First-principles data

With PET-OMat-S (machine-learned potential), we obtain for Sc2CrNi9 (space group P4/mmm) (remark: without LO-TO splitting) an ω_max(Γ) of 283 cm-1.
With MACE-MPA-0 (machine-learned potential), we obtain for CsTlHg2Sb2 (space group P-3m1) (remark: without LO-TO splitting) an ω_max(Γ) of 134 cm-1.
Calculations on Ni3AuCu2Bi2 (space group Amm2) with MACE-MPA-0 (machine-learned potential) (remark: without LO-TO splitting) yield an ω_max(Γ) of 185 cm-1.
Calculations on BeHgZn₂S₄ (space group R3m) with DFT (PBEsol) (remark: without LO-TO splitting) yield an ω_max(Γ) of 590 cm-1.
Calculations on InAl₄Sb₂As₃ (space group I4̄m2) with hybrid DFT (HSE06) (remark: without LO-TO splitting) yield an ω_max(Γ) of 366 cm-1.
Calculations on Mg₂N (space group R3̄m) with r2SCAN+D3(BJ) (remark: without LO-TO splitting) yield an ω_max(Γ) of 514 cm-1.
Calculations on ZrV₂Ti₃Ge₂Si (space group Amm2) with MACE-MPA-0 (machine-learned potential) (remark: without LO-TO splitting) yield an ω_max(Γ) of 431 cm-1.
With MACE-MPA-0 (machine-learned potential), we obtain for Ca₂HfGeO₆ (space group I4/m) (remark: without LO-TO splitting) an ω_max(Γ) of 787 cm-1.